Calculated properties

VMn2Zn in P4/mmm, neutral V-on-Zn antisite, 32-atom cell by r2SCAN (remark: doubtful: the result may have an error that comes from the set-up or the analysis) -> mean outward relaxation of the nearest neighbours around the defect -0.012 Å
AlZn3ScO6 in #160, neutral oxygen-site vacancy (site 6 of 6), cell size N_atoms = 33 by r2SCAN -> mean outward relaxation of the nearest neighbours around the defect -0.071 Å, greatest distance moved by any host atom 0.414 Å
Ba2AgIn3Sn4 in P-4m2, neutral Ag-on-In antisite (5-fold site), 30-atom cell by r2SCAN -> mean outward relaxation of the nearest neighbours around the defect -0.121 Å, greatest distance moved by any host atom 0.154 Å
tavorite CoLiSO4F, neutral lithium-site vacancy, cell size N_atoms = 32 by r2SCAN -> mean outward relaxation of the nearest neighbours around the defect 0.111 Å, greatest distance moved by any host atom 0.170 Å
In2PAs in #156, neutral arsenic-site vacancy (site 1 of 4), cell size N_atoms = 48 by r2SCAN -> mean outward relaxation of the nearest neighbours around the defect -0.362 Å, greatest distance moved by any host atom 0.403 Å
InZn3Cu4La2 in #115, neutral copper-site vacancy (site 3 of 3), cell size N_atoms = 30 by r2SCAN -> mean outward relaxation of the nearest neighbours around the defect -0.359 Å, greatest distance moved by any host atom 1.124 Å
ZnSc3Ca3S8 in #166, neutral antisite zinc on the scandium sublattice, cell size N_atoms = 60 by r2SCAN -> mean outward relaxation of the nearest neighbours around the defect -0.014 Å, greatest distance moved by any host atom 0.083 Å
In8Se7S in #156, neutral antisite sulfur on the selenium sublattice (site 5 of 7), cell size N_atoms = 48 by r2SCAN+D3(BJ) -> mean outward relaxation of the nearest neighbours around the defect -0.048 Å, greatest distance moved by any host atom 0.049 Å
In2Cu2NiRhZr2 in #115, neutral rhodium-site vacancy, cell size N_atoms = 32 by r2SCAN -> mean outward relaxation of the nearest neighbours around the defect -0.044 Å, greatest distance moved by any host atom 0.060 Å
Co4TaYB4 in #123, neutral boron-site vacancy (5-fold site), cell size N_atoms = 40 by r2SCAN -> mean outward relaxation of the nearest neighbours around the defect 0.009 Å, greatest distance moved by any host atom 0.073 Å
nordenskiöldine (CaB2SnO6), neutral calcium-site vacancy, cell size N_atoms = 40 by r2SCAN -> mean outward relaxation of the nearest neighbours around the defect 0.060 Å, greatest distance moved by any host atom 0.060 Å
Y4Rh3Au in P4/mmm, neutral Y vacancy (14-fold site), 32-atom cell by r2SCAN -> mean outward relaxation of the nearest neighbours around the defect 0.006 Å, greatest distance moved by any host atom 0.357 Å
FeTiK2O6 in #99, neutral oxygen-site vacancy (next to 1 Fe), cell size N_atoms = 40 by r2SCAN -> mean outward relaxation of the nearest neighbours around the defect 0.877 Å, greatest distance moved by any host atom 0.877 Å
Ga6As5Sb in #156, neutral gallium-site vacancy (site 6 of 6), cell size N_atoms = 36 by r2SCAN -> mean outward relaxation of the nearest neighbours around the defect -0.184 Å, greatest distance moved by any host atom 0.217 Å
Hf3TiNbN5 in R3m, neutral Hf vacancy (site 1 of 3), 40-atom cell by r2SCAN -> mean outward relaxation of the nearest neighbours around the defect 0.083 Å, greatest distance moved by any host atom 0.118 Å
AlGa3N2As2 in #6, neutral antisite arsenic on the nitrogen sublattice (next to 1 Al and 3 Ga), cell size N_atoms = 32 by r2SCAN -> mean outward relaxation of the nearest neighbours around the defect 0.362 Å, greatest distance moved by any host atom 0.376 Å